Relaxed structures from a DFT study of these cases:
- an N vacancy with added H near the interface of Al2O3 on Al0.25Ga0.75N(0001)
- an N vacancy near the interface of Al2O3 on Al0.25Ga0.75N(0001)

They can include metastable forms and reference structures, such as a clean host or a free molecule. Learned potentials proposed many of the starting structures, and made any amorphous part.

A periodic cell (Al71Ga56H5N74O79), relaxed in HSE06:
285
Lattice="11.4785 0 0 -0.4415 11.47 0 -0.3357 -0.4538 23.5157" pbc="T T T"
N 3.495 0.887 0.013
N 5.578 3.183 0.042
N 2.532 4.001 0.117
N 10.954 4.797 0.116
N 7.845 5.499 0.069
N 0.805 10.091 0.064
N 0.362 1.683 0.201
N 8.73 2.401 0.152
N 4.711 6.294 0.208
N 6.923 8.595 0.183
N 6.541 0.165 0.316
N 1.738 7.084 0.287
N 10.044 7.846 0.33
N 3.949 9.331 0.251
N 9.12 10.922 0.327
Al 5.179 1.46 0.723
Ga 2.188 2.182 0.722
Ga 7.354 3.722 0.682
Ga 10.484 3.007 0.751
Ga 4.321 4.467 0.766
Ga 1.226 5.256 0.806
Ga 9.575 6.002 0.808
Ga 6.54 6.766 0.779
Ga 2.57 10.626 0.758
Ga 10.962 11.341 0.808
Al 8.29 0.721 0.876
Al 3.489 7.578 0.852
Ga 0.359 8.355 0.857
Ga 8.669 9.095 0.899
Al 5.668 9.837 0.857
N 5.182 1.397 2.667
N 2.163 2.172 2.696
N 10.529 2.972 2.705
N 7.41 3.731 2.679
N 4.318 4.496 2.724
N 6.528 6.802 2.734
N 3.405 7.566 2.739
N 5.666 9.89 2.741
N 2.56 10.672 2.718
N 8.255 0.685 2.752
N 1.249 5.304 2.76
N 9.622 6.017 2.762
N 0.403 8.312 2.799
N 8.731 9.092 2.814
N 10.961 11.373 2.752
Al 6.517 0.182 3.322
Al 3.453 0.935 3.33
Ga 8.746 2.479 3.343
Ga 5.649 3.204 3.303
Ga 2.556 3.974 3.348
Ga 7.84 5.508 3.35
Ga 3.875 9.372 3.35
Ga 0.38 1.7 3.358
Ga 10.96 4.75 3.379
Ga 4.758 6.288 3.352
Al 1.691 7.046 3.379
Ga 10.077 7.81 3.381
Ga 6.96 8.581 3.402
Ga 0.823 10.121 3.404
Ga 9.176 10.892 3.387
N 6.551 0.171 5.216
N 3.429 0.902 5.244
N 0.34 1.723 5.319
N 8.804 2.479 5.3
N 5.664 3.234 5.254
N 2.556 3.968 5.303
N 10.945 4.711 5.339
N 7.828 5.554 5.302
N 4.804 6.321 5.311
N 1.681 7.035 5.281
N 10.053 7.844 5.332
N 3.852 9.396 5.303
N 9.196 10.839 5.339
N 7.003 8.564 5.353
N 0.852 10.134 5.353
Ga 8.309 0.682 5.907
Ga 5.214 1.438 5.85
Al 10.526 2.96 5.938
Ga 7.437 3.741 5.895
Ga 4.33 4.509 5.883
Ga 9.621 6.031 5.914
Al 6.543 6.808 5.904
Ga 3.444 7.591 5.918
Ga 0.366 8.333 5.936
Al 8.75 9.089 5.925
Ga 5.647 9.872 5.907
Al 2.578 10.653 5.94
Ga -0.07 -0.078 5.963
Ga 2.13 2.179 5.968
Ga 1.242 5.249 5.955
N 5.261 1.469 7.766
N 10.526 2.908 7.846
N 7.474 3.718 7.843
N 4.275 4.498 7.828
N 6.545 6.807 7.793
N 8.767 9.101 7.823
N -0.035 -0.049 7.922
N 8.328 0.707 7.863
N 1.275 5.217 7.938
N 9.639 6.021 7.855
N 3.449 7.636 7.877
N 0.371 8.325 7.887
N 5.601 9.877 7.857
N 2.604 10.646 7.851
N 2.109 2.195 7.959
Al 8.77 2.455 8.437
Ga 5.665 3.254 8.392
Ga 4.768 6.297 8.408
Ga 6.974 8.617 8.43
Ga 6.548 0.194 8.467
Al 0.354 1.691 8.543
Al 2.589 3.942 8.495
Ga 10.92 4.719 8.494
Ga 7.862 5.53 8.457
Ga 1.696 7.053 8.499
Ga 10.074 7.801 8.495
Al 3.87 9.398 8.475
Ga 0.842 10.112 8.525
Ga 9.219 10.888 8.496
Ga 3.559 0.954 8.6
N 8.758 2.479 10.317
N 5.61 3.286 10.325
N 4.762 6.265 10.331
N 6.495 0.198 10.428
N 2.635 3.923 10.424
N 7.813 5.534 10.407
N 10.056 7.757 10.445
N 6.936 8.689 10.365
N 3.841 9.436 10.388
N 9.22 10.88 10.444
N 0.227 1.7 10.485
N 10.87 4.706 10.463
N 1.7 7.027 10.477
N 0.834 10.034 10.497
Ga 5.018 1.483 10.77
Ga 7.389 3.709 10.894
Ga 1.224 5.203 10.885
Ga 6.506 6.857 10.949
Ga 8.283 0.698 11.041
Al 10.41 2.956 11.039
Al 4.381 4.533 10.98
Ga 3.504 7.584 10.969
Ga 8.744 9.109 10.993
Al 5.61 9.921 10.976
Ga 0.322 8.234 11.135
Ga -0.067 -0.172 11.188
Ga 1.912 2.281 11.214
Ga 9.533 6.007 11.164
Al 2.486 10.476 11.218
H 2.496 0.785 11.389
H 8.36 0.739 12.579
O 4.612 2.014 12.717
O 7.299 3.339 12.721
O 4.723 4.748 12.742
O 1.111 5.04 12.708
O 6.622 7.331 12.716
O 5.378 9.89 12.72
O 3.894 7.48 12.77
O 9.084 8.96 12.817
O 10.355 3.018 12.864
O 9.017 6.108 13.005
O 0.238 7.896 13.046
O -0.217 10.74 12.995
O 2.624 10.659 12.971
O 1.774 2.538 13.092
Al 8.178 7.643 13.55
Al 5.648 3.321 13.57
Al 8.711 2.844 13.742
Al 0.42 3.659 13.721
Al 5.355 8.273 13.687
Al 4.001 6.034 13.787
Al 0.831 6.4 13.792
Al 4.217 10.7 13.822
Al 10.583 9.206 13.945
Al 3.275 2.165 13.954
Al 1.138 11.147 14.232
O 8.683 1.272 14.622
O -0.366 5.343 14.595
O 2.414 6.169 14.638
O 6.987 8.545 14.745
O 5.523 0.431 14.78
O 4.153 3.483 14.827
Al 9.324 5.697 14.798
O 5.117 6.763 14.905
O 4.308 9.295 14.875
O 3.065 0.699 14.978
O 6.689 2.898 15.043
O 9.008 3.95 15.042
O 9.605 7.59 14.989
O 0.43 0.783 15.104
O 0.738 9.633 15.134
O 9.477 10.195 15.114
Al 10.156 0.449 15.274
Al 7.036 1.081 15.419
O 0.789 3.364 15.441
O 7.528 5.847 15.543
Al 8.01 9.536 15.835
Al 6.517 7.232 16.005
Al 7.486 4.127 16.166
Al 4.494 0.759 16.333
Al -0.127 4.745 16.359
Al 2.362 6.348 16.409
O 7.254 11 16.39
Al 0.528 1.933 16.576
Al 4.34 3.842 16.569
Al 4.04 9.025 16.556
O 2.523 8.1 16.719
O 10.288 1.293 16.793
O 9.751 5.685 16.822
O 0.739 6.164 16.846
Al 0.986 9.092 16.781
Al 9.646 7.468 16.909
O 6.14 1.329 17.012
O 7.989 8.171 16.977
O 3.801 2.257 17.134
O 5.918 4.395 17.213
O 5.315 7.936 17.22
O 3.26 5.1 17.273
O 10.801 8.773 17.308
O 3.942 10.663 17.281
O -0.226 3.417 17.586
O 8.474 3.706 17.662
Al 7.149 0.281 17.914
O 1.491 1.333 18.019
Al 9.59 2.389 17.967
O 1.56 9.799 18.364
O 8.467 1.097 18.647
Al 9.07 5.242 18.562
Al 3.255 2.233 18.816
O 9.72 7.108 18.863
Al 5.063 7.58 18.943
Al 5.88 4.538 19.035
Al 10.272 9.208 18.981
Al 1.512 -0.089 19.106
O 5.889 10.701 19.075
O 2.097 3.592 19.222
Al 2.92 5.217 19.242
O 8.674 10.016 19.214
Al 4.071 10.566 19.203
O -0.643 10.922 19.189
O 4.641 5.914 19.286
O 3.734 8.727 19.25
Al 0.263 3.354 19.353
O 1.675 6.559 19.35
O 3.389 0.521 19.466
O 10.527 2.061 19.497
O 4.78 3.192 19.528
O 10.628 4.841 19.516
Al 1.937 8.362 19.527
Al 9.828 0.386 19.563
O 7.513 5.117 19.571
Al -0.194 6.572 19.7
Al 7.097 9.608 19.725
O 6.484 8.016 19.809
O 0.112 8.425 19.957
O 1.58 -0.351 21.02
O 6.708 2.007 21.224
O 0.538 3.523 21.224
O 3.038 5.041 21.172
O 3.974 10.524 21.182
O 9.273 0.521 21.29
O 2.043 8.582 21.343
O 3.399 2.2 21.423
Al 5.219 2.858 21.418
O 5.781 4.68 21.428
Al 3.179 0.372 21.546
O 8.924 3.77 21.479
Al 7.578 5.044 21.514
O 10.811 6.29 21.464
O 7.225 9.674 21.495
O 8.011 6.841 21.603
O 4.814 7.554 21.595
O 10.015 9.194 21.622
Al 0.47 9.515 21.631
Al 2.235 3.555 21.748
Al 10.583 4.467 21.713
Al 8.326 2.039 21.772
Al 6.617 7.99 21.754
Al 4.459 5.811 21.858
Al 3.664 8.92 21.901
Al 9.621 7.458 22.02
Al 8.739 10.39 22.024
H 0.02 1.207 22.698
H 6.235 -0.31 22.808
H 1.372 6.655 22.784

A periodic cell (Al71Ga56H5N74O79, charge -1, net moment 1 μB), relaxed in HSE06:
285
Lattice="11.4785 0 0 -0.4415 11.47 0 -0.3357 -0.4538 23.5157" pbc="T T T"
N 3.487 0.891 0.007
N 5.572 3.186 0.036
N 8.723 2.405 0.147
N 2.524 4.005 0.11
N 10.948 4.801 0.107
N 7.84 5.503 0.064
N 0.795 10.096 0.057
N 0.355 1.687 0.194
N 4.706 6.299 0.197
N 6.918 8.6 0.178
N 3.943 9.338 0.244
N 6.534 0.17 0.309
N 1.733 7.089 0.277
N 10.038 7.85 0.321
N 9.111 10.926 0.318
Al 5.172 1.464 0.719
Ga 2.181 2.186 0.718
Ga 10.477 3.013 0.746
Ga 7.348 3.726 0.68
Ga 4.314 4.473 0.758
Ga 1.219 5.261 0.8
Ga 9.571 6.006 0.804
Ga 6.534 6.77 0.774
Al 3.485 7.582 0.844
Ga 2.562 10.63 0.752
Ga 10.953 11.346 0.802
Al 8.284 0.725 0.874
Ga 0.353 8.358 0.85
Ga 8.664 9.098 0.894
Al 5.662 9.841 0.852
N 8.251 0.687 2.747
N 5.177 1.399 2.659
N 2.158 2.175 2.689
N 10.524 2.975 2.697
N 7.405 3.734 2.673
N 4.315 4.498 2.713
N 6.525 6.803 2.727
N 3.401 7.567 2.729
N 5.663 9.892 2.735
N 2.555 10.674 2.709
N 10.955 11.375 2.743
N 1.244 5.309 2.752
N 9.617 6.02 2.757
N 0.398 8.314 2.789
N 8.729 9.094 2.808
Al 6.512 0.184 3.322
Al 3.448 0.936 3.326
Ga 8.742 2.482 3.343
Ga 5.644 3.204 3.302
Ga 2.554 3.979 3.343
Ga 4.755 6.289 3.349
Ga 3.871 9.373 3.345
Ga 0.374 1.702 3.354
Ga 10.956 4.752 3.378
Ga 7.837 5.509 3.352
Al 1.686 7.05 3.375
Ga 10.075 7.812 3.383
Ga 6.957 8.582 3.4
Ga 0.818 10.122 3.399
Ga 9.172 10.893 3.387
N 6.548 0.172 5.212
N 3.423 0.903 5.233
N 5.662 3.23 5.249
N 0.334 1.724 5.308
N 8.8 2.483 5.295
N 2.556 3.975 5.291
N 10.942 4.712 5.334
N 7.827 5.55 5.301
N 4.805 6.319 5.303
N 1.677 7.039 5.272
N 10.054 7.843 5.331
N 7.004 8.562 5.345
N 3.851 9.394 5.291
N 0.849 10.134 5.341
N 9.196 10.838 5.333
Ga 8.309 0.683 5.907
Ga 5.204 1.435 5.859
Al 10.523 2.96 5.94
Ga 7.429 3.737 5.908
Ga 4.332 4.506 5.888
Ga 9.62 6.031 5.921
Al 6.543 6.807 5.906
Ga 3.442 7.589 5.917
Ga 0.367 8.338 5.946
Al 8.75 9.088 5.928
Ga 5.646 9.87 5.906
Al 2.575 10.651 5.935
Ga -0.067 -0.078 5.966
Ga 2.124 2.186 5.961
Ga 1.24 5.253 5.954
N 5.24 1.456 7.771
N 10.525 2.91 7.843
N 4.285 4.489 7.824
N 6.549 6.803 7.79
N 8.771 9.099 7.821
N 5.605 9.868 7.845
N 2.605 10.633 7.832
N -0.025 -0.051 7.917
N 8.335 0.708 7.851
N 2.097 2.214 7.927
N 7.463 3.707 7.854
N 1.273 5.225 7.925
N 9.639 6.02 7.86
N 3.45 7.625 7.864
N 0.375 8.333 7.895
Al 8.774 2.452 8.444
Ga 5.65 3.223 8.428
Ga 4.771 6.291 8.41
Ga 6.976 8.615 8.437
Ga 6.547 0.193 8.462
Al 0.36 1.692 8.546
Al 2.59 3.954 8.496
Ga 10.926 4.72 8.501
Ga 7.859 5.522 8.465
Ga 1.698 7.054 8.512
Ga 10.081 7.803 8.507
Al 3.873 9.388 8.475
Ga 9.227 10.887 8.495
Ga 3.512 0.953 8.61
Ga 0.863 10.12 8.554
N 8.78 2.478 10.322
N 4.775 6.253 10.325
N 6.539 0.183 10.389
N 5.591 3.225 10.36
N 2.644 3.954 10.402
N 7.817 5.519 10.411
N 6.948 8.677 10.368
N 3.857 9.394 10.367
N 9.248 10.871 10.437
N 0.267 1.69 10.478
N 10.88 4.704 10.466
N 1.7 7.023 10.483
N 10.08 7.765 10.454
N 0.911 10.076 10.527
Ga 5.017 1.397 10.928
Ga 7.385 3.687 10.902
Ga 1.243 5.183 10.894
Ga 8.305 0.686 11.021
Al 10.45 2.943 11.034
Al 4.378 4.521 10.98
Ga 6.507 6.847 10.953
Ga 3.509 7.573 10.97
Ga 8.753 9.107 10.993
Al 5.604 9.921 10.97
Ga 2.094 2.127 11.114
Ga 0.362 8.268 11.146
Ga -0.033 -0.165 11.185
Ga 9.545 6.006 11.162
Al 2.61 10.58 11.256
H 4.459 0.029 11.735
H 8.362 0.737 12.564
O 7.319 3.371 12.742
O 4.747 4.795 12.731
O 1.11 5.039 12.723
O 6.612 7.293 12.727
O 5.4 9.819 12.719
O 4.639 2.134 12.812
O 3.87 7.451 12.78
O 9.061 8.957 12.822
O 10.371 3.011 12.863
O 1.793 2.512 13.047
O 9.02 6.109 13.005
O -0.275 10.751 13.003
O 0.223 7.907 13.055
O 2.498 10.616 13.062
Al 8.162 7.636 13.548
Al 5.658 3.407 13.59
Al 8.737 2.855 13.73
Al 0.463 3.614 13.684
Al 5.334 8.239 13.683
Al 4.199 10.682 13.744
Al 3.969 6.006 13.813
Al 0.811 6.405 13.79
Al 10.562 9.223 13.937
Al 3.267 2.244 13.978
Al 1.112 11.163 14.223
O 8.649 1.288 14.619
O -0.381 5.373 14.617
O 2.379 6.186 14.663
O 6.966 8.528 14.749
O 5.487 0.405 14.752
O 4.098 3.631 14.844
Al 9.313 5.701 14.796
O 4.283 9.292 14.849
O 5.091 6.751 14.923
O 3.025 0.795 15.019
O 8.996 3.951 15.049
O 9.574 7.593 15
O 0.393 0.8 15.084
O 6.635 2.924 15.072
O 9.446 10.197 15.115
O 0.693 9.662 15.156
Al 10.124 0.452 15.262
Al 6.988 1.086 15.39
O 0.785 3.37 15.425
O 7.512 5.847 15.545
Al 7.982 9.532 15.828
Al 6.493 7.227 16.006
Al 7.471 4.133 16.173
Al 4.448 0.767 16.3
Al -0.141 4.746 16.348
Al 2.329 6.359 16.429
O 7.226 10.999 16.373
Al 4.015 9.032 16.525
Al 0.513 1.933 16.554
Al 4.33 3.888 16.585
O 2.492 8.113 16.728
O 10.269 1.288 16.787
O 9.73 5.691 16.837
Al 0.961 9.116 16.786
O 0.723 6.138 16.907
Al 9.62 7.474 16.907
O 6.104 1.321 16.99
O 7.965 8.178 16.989
O 3.8 2.293 17.135
O 5.91 4.428 17.238
O 5.287 7.949 17.217
O 3.251 5.137 17.31
O 10.784 8.77 17.32
O 3.909 10.667 17.266
O -0.246 3.413 17.571
O 8.457 3.707 17.669
Al 7.124 0.284 17.888
O 1.47 1.343 18.011
Al 9.572 2.388 17.953
O 1.544 9.814 18.372
O 8.443 1.095 18.633
Al 9.061 5.245 18.562
Al 3.252 2.248 18.809
O 9.705 7.115 18.879
Al 5.044 7.592 18.937
Al 10.252 9.205 18.988
Al 1.491 -0.074 19.103
Al 5.872 4.554 19.054
O 5.867 10.707 19.059
O 2.086 3.598 19.224
Al 2.907 5.23 19.242
O 8.657 10.021 19.219
Al 4.047 10.575 19.178
O -0.662 10.924 19.192
Al 0.251 3.349 19.336
O 4.633 5.93 19.316
O 3.718 8.737 19.259
O 1.668 6.572 19.37
O 3.374 0.535 19.459
O 10.505 2.063 19.487
O 4.773 3.202 19.538
O 10.622 4.84 19.516
Al 1.924 8.374 19.529
Al 9.805 0.387 19.551
O 7.51 5.124 19.581
Al -0.2 6.575 19.691
Al 7.074 9.62 19.717
O 6.468 8.026 19.804
O 0.101 8.432 19.961
O 1.565 -0.337 21.018
O 6.7 2.011 21.223
O 0.527 3.514 21.218
O 3.026 5.044 21.174
O 3.963 10.537 21.175
O 9.259 0.526 21.282
O 2.032 8.598 21.345
O 3.391 2.205 21.425
Al 5.21 2.862 21.419
O 5.776 4.686 21.426
Al 3.169 0.379 21.539
O 8.916 3.772 21.477
Al 7.573 5.05 21.516
O 10.804 6.292 21.459
O 7.206 9.685 21.489
O 8.001 6.85 21.601
O 4.805 7.566 21.596
O 10 9.199 21.616
Al 0.458 9.524 21.625
Al 2.223 3.556 21.74
Al 10.577 4.468 21.7
Al 6.607 7.998 21.748
Al 8.317 2.044 21.768
Al 4.452 5.82 21.843
Al 3.656 8.933 21.893
Al 9.613 7.461 22.011
Al 8.724 10.396 22.015
H 0.014 1.212 22.691
H 6.229 -0.305 22.802
H 1.366 6.659 22.775

A periodic cell (Al71Ga56H5N74O79, charge -2), relaxed in HSE06:
285
Lattice="11.4785 0 0 -0.4415 11.47 0 -0.3357 -0.4538 23.5157" pbc="T T T"
N 3.491 0.89 0.002
N 5.576 3.186 0.029
N 8.729 2.404 0.14
N 2.527 4.004 0.104
N 10.952 4.801 0.1
N 7.845 5.504 0.059
N 0.798 10.095 0.051
N 0.359 1.686 0.186
N 4.71 6.3 0.189
N 6.923 8.598 0.172
N 3.947 9.337 0.237
N 6.539 0.169 0.3
N 1.738 7.088 0.272
N 10.042 7.849 0.316
N 9.115 10.924 0.311
Al 5.176 1.462 0.713
Ga 2.186 2.185 0.715
Ga 10.484 3.012 0.742
Ga 7.353 3.725 0.675
Ga 2.566 10.629 0.749
Ga 4.317 4.474 0.752
Ga 1.224 5.26 0.798
Ga 9.576 6.005 0.802
Ga 6.537 6.769 0.771
Al 3.489 7.581 0.839
Ga 0.358 8.357 0.848
Al 5.666 9.839 0.846
Ga 10.957 11.345 0.799
Al 8.29 0.724 0.867
Ga 8.668 9.096 0.891
N 5.186 1.396 2.648
N 8.261 0.685 2.736
N 2.166 2.172 2.681
N 10.533 2.973 2.69
N 7.415 3.733 2.662
N 4.32 4.498 2.703
N 1.251 5.305 2.747
N 6.53 6.799 2.721
N 3.407 7.564 2.722
N 5.67 9.887 2.724
N 2.562 10.67 2.701
N 10.963 11.372 2.736
N 9.625 6.017 2.751
N 0.405 8.31 2.784
N 8.736 9.09 2.802
Al 6.523 0.178 3.311
Al 3.456 0.933 3.322
Ga 8.75 2.479 3.338
Ga 5.652 3.207 3.292
Ga 2.561 3.974 3.345
Ga 3.877 9.37 3.344
Ga 0.383 1.699 3.355
Ga 10.964 4.749 3.38
Ga 7.844 5.507 3.35
Ga 4.76 6.286 3.351
Al 1.694 7.046 3.377
Ga 10.083 7.809 3.384
Ga 6.963 8.579 3.399
Ga 0.826 10.119 3.4
Ga 9.181 10.889 3.385
N 6.567 0.158 5.191
N 3.438 0.897 5.22
N 5.673 3.236 5.227
N 0.346 1.718 5.303
N 8.812 2.479 5.283
N 2.565 3.966 5.287
N 10.953 4.708 5.329
N 7.837 5.548 5.294
N 4.811 6.315 5.3
N 1.686 7.031 5.271
N 10.064 7.838 5.327
N 7.012 8.554 5.34
N 3.859 9.388 5.283
N 0.86 10.128 5.335
N 9.208 10.83 5.325
Ga 5.229 1.434 5.83
Ga 8.323 0.678 5.9
Al 10.536 2.955 5.94
Ga 7.439 3.733 5.903
Ga 4.338 4.499 5.894
Ga 9.63 6.026 5.925
Al 6.549 6.8 5.909
Ga 3.449 7.587 5.928
Al 8.758 9.082 5.929
Ga 5.652 9.864 5.905
Al 2.587 10.649 5.939
Ga -0.056 -0.084 5.969
Ga 2.141 2.174 5.976
Ga 1.254 5.243 5.965
Ga 0.379 8.331 5.952
N 5.301 1.46 7.715
N 8.361 0.703 7.836
N 10.538 2.906 7.835
N 7.481 3.708 7.841
N 4.29 4.479 7.824
N 6.551 6.793 7.788
N 8.775 9.089 7.817
N 5.61 9.859 7.838
N 2.615 10.631 7.823
N -0.015 -0.061 7.911
N 2.118 2.188 7.931
N 1.288 5.208 7.929
N 9.649 6.014 7.858
N 3.456 7.625 7.87
N 0.385 8.322 7.894
Ga 6.573 0.185 8.444
Al 8.787 2.449 8.44
Ga 5.667 3.217 8.418
Ga 4.77 6.283 8.422
Ga 6.977 8.606 8.44
Al 2.601 3.919 8.529
Ga 10.938 4.711 8.506
Ga 7.867 5.517 8.469
Ga 1.707 7.04 8.526
Ga 10.089 7.797 8.51
Al 3.871 9.397 8.497
Ga 9.24 10.879 8.495
Ga 3.592 0.946 8.624
Al 0.373 1.683 8.558
Ga 0.877 10.115 8.562
N 8.771 2.481 10.315
N 5.605 3.224 10.349
N 4.759 6.251 10.333
N 6.582 0.158 10.365
N 2.648 3.894 10.423
N 7.818 5.514 10.412
N 6.938 8.659 10.368
N 3.83 9.434 10.386
N 9.243 10.852 10.431
N 0.209 1.681 10.467
N 10.884 4.699 10.466
N 1.701 7.001 10.491
N 10.074 7.753 10.455
N 0.885 10.05 10.524
Ga 4.995 1.353 10.782
Ga 7.38 3.679 10.9
Ga 1.267 5.138 10.9
Ga 8.316 0.679 11.012
Al 10.441 2.941 11.029
Al 4.366 4.495 10.981
Ga 6.494 6.832 10.956
Ga 3.499 7.602 10.984
Ga 8.745 9.096 10.986
Al 5.593 9.922 10.962
Ga 0.365 8.259 11.137
Ga -0.038 -0.171 11.171
Ga 2.06 1.912 11.219
Ga 9.548 5.997 11.157
Al 2.538 10.747 11.287
H 4.503 0.08 11.782
H 8.4 0.756 12.555
O 7.322 3.373 12.746
O 4.768 4.806 12.72
O 1.083 5.061 12.73
O 6.611 7.277 12.732
O 5.421 9.798 12.715
O 4.61 2.167 12.837
O 3.864 7.427 12.794
O 9.055 8.961 12.821
O 10.357 3.029 12.866
O 9.02 6.111 13.007
O -0.279 10.765 13.007
O 1.751 2.55 13.104
O 0.211 7.923 13.061
O 2.506 10.589 13.109
Al 8.159 7.638 13.543
Al 5.654 3.41 13.567
Al 8.737 2.858 13.723
Al 0.442 3.639 13.697
Al 5.323 8.219 13.676
Al 4.214 10.671 13.715
Al 3.96 5.971 13.831
Al 0.799 6.424 13.791
Al 10.564 9.248 13.918
Al 3.249 2.29 13.982
Al 1.12 11.183 14.222
O 8.635 1.299 14.629
O -0.39 5.396 14.638
O 2.359 6.199 14.677
O 5.475 0.395 14.751
O 4.054 3.721 14.849
Al 9.3 5.703 14.792
O 6.963 8.519 14.752
O 4.297 9.287 14.845
O 5.082 6.739 14.935
O 3.004 0.848 15.045
O 9.554 7.589 15.011
O 0.38 0.804 15.094
O 6.598 2.933 15.08
O 8.981 3.952 15.052
O 9.438 10.2 15.114
O 0.688 9.683 15.165
Al 10.113 0.455 15.264
Al 6.969 1.093 15.381
O 0.747 3.386 15.447
O 7.507 5.847 15.56
Al 7.974 9.53 15.822
Al 6.481 7.226 16.003
Al 7.456 4.133 16.173
Al 4.43 0.776 16.285
Al -0.157 4.753 16.363
Al 2.312 6.365 16.438
O 7.219 10.998 16.369
Al 4.009 9.034 16.513
Al 0.501 1.937 16.552
Al 4.322 3.915 16.584
O 2.482 8.12 16.736
O 10.258 1.285 16.796
Al 0.956 9.132 16.787
O 9.72 5.695 16.859
O 0.716 6.129 16.948
Al 9.608 7.479 16.902
O 6.093 1.319 16.987
O 7.958 8.189 17.001
O 3.804 2.315 17.136
O 5.279 7.952 17.219
O 5.902 4.442 17.25
O 3.246 5.158 17.33
O 10.782 8.767 17.324
O 3.897 10.67 17.259
O -0.268 3.415 17.587
O 8.443 3.706 17.675
Al 7.116 0.283 17.878
O 1.461 1.356 18.019
Al 9.562 2.39 17.958
O 1.543 9.824 18.377
O 8.432 1.092 18.635
Al 9.055 5.245 18.567
Al 3.251 2.256 18.804
O 9.703 7.128 18.897
Al 5.04 7.595 18.935
Al 10.246 9.197 18.991
Al 1.484 -0.067 19.105
Al 5.869 4.558 19.061
O 5.861 10.706 19.052
O 2.083 3.603 19.23
Al 2.902 5.236 19.244
O 8.654 10.022 19.222
Al 4.039 10.579 19.164
O -0.666 10.922 19.192
Al 0.245 3.343 19.339
O 4.632 5.935 19.333
O 3.716 8.741 19.263
O 1.669 6.578 19.385
Al 9.798 0.383 19.546
O 3.372 0.542 19.455
O 10.493 2.061 19.496
O 4.773 3.204 19.545
O 10.616 4.841 19.531
Al 1.923 8.381 19.527
O 7.508 5.128 19.587
Al -0.198 6.578 19.689
Al 7.068 9.62 19.709
O 6.467 8.025 19.801
O 0.104 8.439 19.963
O 1.563 -0.331 21.017
O 6.702 2.012 21.221
O 0.525 3.507 21.218
O 3.024 5.046 21.177
O 3.963 10.543 21.17
O 9.256 0.524 21.279
O 2.034 8.605 21.344
O 3.392 2.205 21.425
Al 5.212 2.861 21.42
O 5.778 4.686 21.427
Al 3.17 0.381 21.536
O 8.916 3.773 21.476
Al 7.575 5.051 21.518
O 10.813 6.297 21.461
O 7.201 9.687 21.483
O 8.004 6.851 21.599
O 4.807 7.57 21.594
O 9.998 9.199 21.611
Al 0.459 9.526 21.621
Al 2.223 3.555 21.736
Al 10.578 4.472 21.692
Al 6.609 7.998 21.744
Al 8.321 2.044 21.763
Al 4.453 5.822 21.834
Al 3.659 8.938 21.887
Al 9.617 7.461 22.007
Al 8.722 10.393 22.01
H 0.019 1.21 22.683
H 6.234 -0.306 22.793
H 1.369 6.657 22.769
